{"formula": "F-loss channel forming TiF3(CO)⁻ in DEA to gaseous TiF4(CO)", "xc": "r²SCAN-D4//ωB97X-D3(BJ)", "remark": "not checked against measurements", "thermochemical reaction threshold ΔE(0 K) [eV]": 3.49}
{"formula": "gas-phase EI fragmentation pathway Ni(C2H4)(CO)2 + e⁻ → [Ni(C2H4)(CO)]⁺ + CO + 2e⁻", "xc": "B2GP-PLYP-D3(BJ)//ωB97X-D3(BJ)", "remark": "not checked against measurements; the double hybrid and the other functionals disagree", "thermochemical reaction threshold ΔE(0 K) [eV]": 10.25}
{"formula": "gas-phase dissociative electron attachment e⁻ + NiCl2(SMe2) → NiCl2⁻ + Me2S", "xc": "ωB97M-V//ωB97X-D3(BJ)", "remark": "not checked against measurements", "thermochemical reaction threshold ΔE(0 K) [eV]": -1.86}
{"formula": "H-loss channel forming AsH(SH)⁻ in DEA to gaseous AsH2(SH)", "xc": "PBE0-D3(BJ)//ωB97X-D3(BJ)", "remark": "not checked against measurements", "thermochemical reaction threshold ΔE(0 K) [eV]": 1.48}
{"formula": "gas-phase dissociative electron attachment e⁻ + n-C3F7OCH3 → CF3CF2CF2OCH2 + H⁻", "case": "parent molecule: heptafluoropropyl methyl ether", "xc": "B2GP-PLYP-D3(BJ)//ωB97X-D3(BJ)", "remark": "not checked against measurements", "thermochemical reaction threshold ΔE(0 K) [eV]": 3.70}
{"formula": "gas-phase dissociative ionization e⁻ + RhCp(PMe3) → Rh(PMe3) + Cp⁺ + 2 e⁻", "xc": "ωB97M-V//ωB97X-D3(BJ)", "remark": "not checked against measurements; a ground state's spin is unsure", "thermochemical reaction threshold ΔE(0 K) [eV]": 11.21}
{"formula": "the gas-phase dissociative electron attachment e⁻ + tBuCOOH → (CH3)3CCO2 + H⁻", "case": "parent molecule: pivalic acid", "xc": "CCSD(T)//ωB97X-D3(BJ)", "remark": "not checked against measurements", "thermochemical reaction threshold ΔE(0 K) [eV]": 3.92}
{"formula": "electron-attachment-induced cleavage of vapor-phase ZnBrI into neutral ZnBr and the atomic iodine anion", "xc": "r²SCAN-D4//ωB97X-D3(BJ)", "remark": "not checked against measurements", "thermochemical reaction threshold ΔE(0 K) [eV]": 0.20}
{"formula": "the gas-phase dissociative ionization e⁻ + Ta(NEt)H3 → Ta(NEt)H2⁺ + H + 2 e⁻", "xc": "PBE0-D3(BJ)//ωB97X-D3(BJ)", "remark": "not checked against measurements", "thermochemical reaction threshold ΔE(0 K) [eV]": 10.31}
{"formula": "dissociative electron attachment to gas-phase La(NH2)3 forming NH2⁻ and La(NH2)2", "xc": "CCSD(T)//ωB97X-D3(BJ)", "remark": "not checked against measurements", "thermochemical reaction threshold ΔE(0 K) [eV]": 3.27}
{"formula": "gas-phase electron-impact dissociative ionization e + SiHFCl → SiFCl⁺ + H + 2e", "xc": "CCSD(T)//ωB97X-D3(BJ)", "remark": "not checked against measurements", "thermochemical reaction threshold ΔE(0 K) [eV]": 11.98}
{"formula": "gas-phase dissociative ionization e⁻ + BCl3(py) → BCl2(py) + Cl⁺ + 2 e⁻", "case": "py: pyridine", "xc": "B2GP-PLYP-D3(BJ)//ωB97X-D3(BJ)", "remark": "not checked against measurements", "thermochemical reaction threshold ΔE(0 K) [eV]": 16.67}
{"formula": "dissociative ionization of gaseous ZnBrI into ZnI + Br⁺ + 2 e⁻ by electron impact", "xc": "B2GP-PLYP-D3(BJ)//ωB97X-D3(BJ)", "remark": "not checked against measurements", "thermochemical reaction threshold ΔE(0 K) [eV]": 15.41}
{"formula": "dissociative ionization of gaseous YCl2(SH) into YCl(SH) + Cl⁺ + 2 e⁻ by electron impact", "xc": "B2GP-PLYP-D3(BJ)//ωB97X-D3(BJ)", "remark": "not checked against measurements", "thermochemical reaction threshold ΔE(0 K) [eV]": 18.17}
{"formula": "gas-phase dissociative ionization e⁻ + tBuBr → CH3CBr(CH2)CH3⁺ (rearranged) + H + 2 e⁻", "case": "parent molecule: tert-butyl bromide", "xc": "ωB97M-V//ωB97X-D3(BJ)", "thermochemical reaction threshold ΔE(0 K) [eV]": 11.05}
{"formula": "dissociative electron ionization of gaseous GeH2(CF3) to GeH2⁺ (as an ion–neutral complex), CF3 and 2 electrons", "xc": "ωB97M-V//ωB97X-D3(BJ)", "remark": "not checked against measurements", "thermochemical reaction threshold ΔE(0 K) [eV]": 10.81}
{"formula": "gas-phase electron-impact dissociative ionization GaH3(AsH3) + e⁻ → AsH3⁺ + GaH3 + 2e⁻", "xc": "r²SCAN-D4//ωB97X-D3(BJ)", "remark": "not checked against measurements", "thermochemical reaction threshold ΔE(0 K) [eV]": 10.15}
{"formula": "dissociative ionization of gaseous GaCl2(OH2) into GaCl(OH2) + Cl⁺ + 2 e⁻ by electron impact", "xc": "CCSD(T)//ωB97X-D3(BJ)", "remark": "not checked against measurements", "thermochemical reaction threshold ΔE(0 K) [eV]": 15.17}
{"formula": "electron-induced heterolytic cleavage SiHF2Br → SiF2Br⁺ + H⁻ in the gas phase", "xc": "PBE0-D3(BJ)//ωB97X-D3(BJ)", "remark": "not checked against measurements", "thermochemical reaction threshold ΔE(0 K) [eV]": 11.76}
{"formula": "gas-phase ion-pair formation e⁻ + dmae → (CH3)2NCH2CH2⁺ (rearranged) + O⁻ + e⁻", "case": "parent molecule: 2-dimethylaminoethoxyl radical", "xc": "B2GP-PLYP-D3(BJ)//ωB97X-D3(BJ)", "remark": "not checked against measurements", "thermochemical reaction threshold ΔE(0 K) [eV]": 7.08}
{"formula": "the gas-phase dissociative electron attachment e⁻ + OsF → Os + F⁻", "xc": "CCSD(T)//ωB97X-D3(BJ)", "remark": "not checked against measurements; includes a large, rough spin-orbit shift", "thermochemical reaction threshold ΔE(0 K) [eV]": 0.90}
{"formula": "gas-phase electron-impact dissociative ionization e + VOBr2 → VBr2⁺ + O + 2e", "xc": "CCSD(T)//ωB97X-D3(BJ)", "remark": "not checked against measurements; some of this molecule's thresholds have a large triples correction", "thermochemical reaction threshold ΔE(0 K) [eV]": 14.93}
{"formula": "gas-phase dissociative ionization e⁻ + SiHMe(OEt) → SiHMe⁺ + OEt + 2 e⁻", "xc": "PBE0-D3(BJ)//ωB97X-D3(BJ)", "remark": "not checked against measurements; a structure keeps a stray imaginary mode", "thermochemical reaction threshold ΔE(0 K) [eV]": 11.89}
{"formula": "gas-phase dissociative ionization e⁻ + SiF4(PMe3) → SiF4⁺ + PMe3 + 2 e⁻", "xc": "ωB97M-V//ωB97X-D3(BJ)", "remark": "not checked against measurements", "thermochemical reaction threshold ΔE(0 K) [eV]": 15.31}